First-principles data

Task: estimate the DFT (r2SCAN) result for a Zn atom (bonded to 4 O; 3.71 Å from the defect) at an O vacancy (charge 0; the missing O was bonded to 2 In and 1 Zn; nearest metals Zn at 1.7 Å, In at 1.8 Å, In at 2.3 Å, Ga at 3.2 Å and Ga at 3.2 Å) in amorphous phase of InGaZnO4 (270 K/ps quench) (remark: not checked against measurements; a learned potential made the glass; with the core hole its sign may differ).
Answer: Zn 1s binding energy shift in the initial-state approximation, relative to the Zn mean in the pristine film -0.13 eV and initial-state zinc 1s core-electron binding energy minus that of the same atom without the defect 0.06 eV